First-principles data

1. Al replacing Ga near the interface of an amorphous Al2O3 layer on amorphous InGaZnO4, 2.2 Å into the amorphous InGaZnO4 from interface 1, at a site bonded to 5 O: r2SCAN (remark: one site in one model; shallow levels aren't counted; includes a wider rearrangement of the stack) stable charge state at the VBM of amorphous InGaZnO4 2 e, stable charge state at the CBM of amorphous InGaZnO4 0.00 e
2. Fe on Ga's site with added H near the interface of amorphous HfO2 on amorphous InGaZnO4, 2.9 Å into the amorphous InGaZnO4 from interface 1: HSE06 (remark: one site in one model; shallow levels aren't counted) stable charge state at the VBM of amorphous InGaZnO4 2 e, stable charge state at the CBM of amorphous InGaZnO4 1 e
3. O vacancy with 2 N replacing 2 neighboring O near the a-SiO2/a-InGaZnO4 interface (model 2), 2.3 Å into the amorphous InGaZnO4 from interface 1: r2SCAN (remark: one site in one model; shallow levels aren't counted; involves a charge at which two N have bonded as N2 or its anion; the defect moves or rebonds away from this site; its depth differs with its charge) stable charge state at the VBM of amorphous InGaZnO4 6 e, stable charge state at the CBM of amorphous InGaZnO4 5 e